[HISS] monoclinic hafnium oxide (P21/c), pair made of a Zr atom occupying a Hf lattice site and a vacant O site (ZrHf–VO), 4-fold Hf-coordinated O site, mean distance 2.20 Å, total magnetic moment 1 μB for q = +1 and 0 μB for q = 0, metastable configuration for q = +1 (remark: the host also self-traps holes; such values missed their lab check): vertical emission energy if radiative (hole capture at charge 0) = 3.25 eV, vertical photoionization energy (hole release from charge +1) = 5.32 eV
[DD-r2SCAN] c-silicon, pair made of a Si vacancy and interstitial Li (Va_{Si}–Li_{i}), μ_tot(q = 0) = 3 μB, μ_tot(q = -1) = 2 μB (remark: the spin is unsure; the carrier changes its orbital on the way; from an extrapolated curve; such barriers missed their lab check, and real ones can be far lower): classical capture barrier from the configuration-coordinate curves (electron capture at charge 0) = 0.10 eV, classical capture barrier from the configuration-coordinate curves (hole capture at charge -1) = 1.06 eV
[LAK + Landauer transport] S at the Σ11 (332)[1-10] symmetric tilt grain boundary in bcc Mo, interstitial, 1.07 solute atoms per nm² (remark: the same calculation in r2SCAN missed its lab check on pure metals' clean boundaries; may not be converged): specific resistance added to the clean boundary's = 0.005 fΩ m², specific resistance = 0.962 fΩ m², mean electron reflection probability = 52.7 %, Landauer conductance per area = 0.5478 ×10¹⁵ S/m²
[LDA] antipolar Pbca phase of HfO2 with Al substituted on 6.25% of the cation sites and 1.56% of the O sites vacant for charge compensation, stress-free, Hf30Al2O63 SQS supercell, one configuration (remark: not checked against measurements): shortest edge of the pseudocubic cell = 4.939 Å, middle edge of the pseudocubic cell = 4.978 Å, longest edge of the pseudocubic cell = 5.146 Å